DFT results

| Crystal | Space group | Functional | Cell volume per atom [Å^3/atom] |
|---|---|---|---|
| TiTa | Cmmm | PBEsol | 17.0 |